{"formula": "Ga3Al2AsNP3", "sg": "C222_1, orthorhombic", "xc": "revPBE0", "computed band gap [eV]": 2.56}
{"formula": "Hf2AlSi2", "sg": "Immm, orthorhombic", "xc": "HISS", "computed band gap [eV]": 0.00}
{"formula": "TaNb2Ge2 (100) surface", "sg": "P4/mbm, tetragonal", "case": "10.2 Å film", "xc": "HSEsol", "computed band gap [eV]": 0.00}
{"formula": "Y2Ge2O7", "sg": "C2/m", "xc": "HSE", "computed band gap [eV]": 5.89}
{"formula": "Ba6HfZr3O14", "sg": "Amm2, orthorhombic", "xc": "r2SCANh", "computed band gap [eV]": 4.60}
{"formula": "Mg3Se2S", "sg": "Pm", "xc": "DSH", "computed band gap [eV]": 4.62}
{"formula": "Nb4AlC2P (11-20) surface", "sg": "P-6m2, hexagonal", "case": "4.8 Å film", "xc": "HSE", "computed band gap [eV]": 0.00}
{"formula": "Pt2Ni3", "sg": "Pm", "xc": "HSE", "computed band gap [eV]": 0.00}
{"formula": "Zr3MoN6", "sg": "Cmc2_1, orthorhombic", "xc": "HSE", "computed band gap [eV]": 2.53}
{"formula": "Mg6Pt2Ag (10-10) surface", "sg": "P-3m1, trigonal", "case": "8.0 Å film", "xc": "HSE", "computed band gap [eV]": 0.00}
{"formula": "Ag5Cu4", "sg": "Fmm2", "case": "(010) surface, 11.8 Å film", "xc": "SCAN+rVV10", "computed band gap [eV]": 0.00}
{"formula": "Sr2Ag", "sg": "I4/mcm", "case": "(101) surface, 7.9 Å film", "xc": "HSE12s", "computed band gap [eV]": 0.00}
{"formula": "Ba2As5P", "sg": "Cm", "xc": "HSE", "computed band gap [eV]": 1.00}
{"formula": "MgCd4Se5", "sg": "Cm", "case": "(010) surface, 6.4 Å film", "xc": "HSE12s", "computed band gap [eV]": 2.60}
{"formula": "Mg2Sc3Ni2", "case": "slab model of the (110) surface, about 11 Å thick (on the ordered crystal's own axes), with In for the outermost Mg", "xc": "r²SCAN", "computed band gap [eV]": 0.00}
{"formula": "AlSn4", "case": "slab model of the (001) surface, about 13 Å thick, with Pb for the outermost Sn", "xc": "LDA", "computed band gap [eV]": 0.00}
{"formula": "MnCoO4", "sg": "C2/m, monoclinic", "case": "two-dimensional structure, 3 layers", "xc": "optB86b-vdW", "remark": "doubtful", "computed band gap [eV]": 0.00}
{"formula": "Y3C", "case": "slab model of the (11-20) surface, about 7 Å thick, with La for the outermost Y", "xc": "HISS+SOC", "computed band gap [eV]": 0.00}
{"formula": "SrPdIn2Ga2", "sg": "Cmc2_1, orthorhombic", "xc": "GGA-PBEsol", "computed band gap [eV]": 0.00}
{"formula": "FeCo2Ni", "sg": "P4mm, tetragonal", "xc": "GGA-PBEsol", "computed band gap [eV]": 0.00}
{"formula": "BaNiO2 (100) surface", "sg": "Cmcm, orthorhombic", "case": "8.4 Å film", "xc": "GAM", "computed band gap [eV]": 0.00}
{"formula": "MgV4AlC2 (11-20) surface", "sg": "P-6m2, hexagonal", "case": "5.8 Å film", "xc": "r2SCAN+D3(BJ)", "computed band gap [eV]": 0.00}
{"formula": "CaSc4Zn5", "sg": "P4/mmm", "xc": "mBEEF", "computed band gap [eV]": 0.00}
{"formula": "Ca3Au3PSb2", "sg": "P-62m, hexagonal", "xc": "r²SCAN", "computed band gap [eV]": 0.00}
{"formula": "Au3Te6BrCl2", "sg": "P1, triclinic", "xc": "LDA", "computed band gap [eV]": 0.00}
{"formula": "Ti3RhPt2", "sg": "P4/mmm", "case": "(101) surface, 10.9 Å film", "xc": "HISS", "computed band gap [eV]": 0.00}
{"formula": "CdSnGe2O6 (001) surface", "sg": "C2/c, monoclinic", "case": "10.5 Å film", "xc": "HISS", "computed band gap [eV]": 3.16}
{"formula": "KNCO (11-20) surface", "sg": "R3m, rhombohedral", "case": "8.3 Å film", "xc": "HLE17", "computed band gap [eV]": 5.64}
{"formula": "Pd5Se (010) surface", "sg": "C2/m, monoclinic", "case": "10.8 Å film", "xc": "HISS", "computed band gap [eV]": 0.00}
{"formula": "TiPdP (001) surface", "sg": "Pnma, orthorhombic", "case": "10.9 Å film", "xc": "HSE", "computed band gap [eV]": 0.00}
{"formula": "YScCuS2Te2O14", "sg": "P1, triclinic", "xc": "GGA-PBEsol", "computed band gap [eV]": 0.70}
{"formula": "LaPt4Zn2Al", "sg": "R-3m", "xc": "HSE", "computed band gap [eV]": 0.00}